Simulation summary

ordered Fe₃Ge₀.₅Si₀.₅ (P4/mmm); DFT-PBEsol; Drude plasma energy ħω_p in the majority-spin channel: 1.5 eV; density of states at the Fermi energy in the majority spin channel: 0.083 per eV per atom; electron-phonon coupling strength in the majority-spin channel: 0.074; majority-spin transport electron-phonon coupling constant: 0.076; spin-resolved plasma frequency (minority channel): 3.2 eV; Fermi-level DOS of minority-spin electrons: 0.64 per eV per atom
TbRu₃B₂ (P6/mmm); DFT-r2SCAN; intraband plasma frequency Ω_p: 4.6 eV; rms Fermi velocity: 0.43 ×10⁶ m/s; DOS at E_F summed over both spin channels: 0.58 per eV per atom; EPC constant λ: 0.68; electron–phonon transport coupling constant λ_tr: 0.74; phonon energy at which the cumulative transport electron-phonon coupling reaches half its total: 16 meV
AlB2-type HfB2 (P6/mmm); PBEsol+SOC; intraband plasma frequency Ω_p: 4.5 eV; rms Fermi velocity: 0.93 ×10⁶ m/s; Allen–Dynes logarithmically averaged phonon energy: 40 meV; Allen–Dynes root-mean-square phonon frequency ω_2: 57 meV; Eliashberg function moment 2∫ω α²F(ω) dω: 410 meV²; phonon energy at 50% of the integrated e-ph coupling strength λ: 25 meV
half-Heusler MgCuSn; DFT-r2SCAN; intraband plasma frequency Ω_p: 7.1 eV; rms Fermi velocity: 1.08 ×10⁶ m/s; DOS at E_F summed over both spin channels: 0.33 per eV per atom; EPC constant λ: 0.28; electron–phonon transport coupling constant λ_tr: 0.26; phonon energy at which the cumulative transport electron-phonon coupling reaches half its total: 17 meV